[mTASK] strontium fluorotitanate (R-3m): hole conductivity effective mass (directional harmonic mean) = 2.904 mₑ